Simulation summary

* zinc-blende BP [F-43m], interstitial Ar, with the pure elements as reservoirs: rev-vdW-DF2 with HSE06 band edges (remark: a lower state may be missing; not checked against measurements) midgap formation energy 11.80 eV, most stable charge state with the Fermi level at midgap 0.00 e
* rhombohedral LaAlO3 [R-3c], interstitial As, with the pure elements as reservoirs: r²SCAN with HSE06 band edges (remark: a lower state may be missing; not checked against measurements) midgap formation energy 8.67 eV, most stable charge state with the Fermi level at midgap 1 e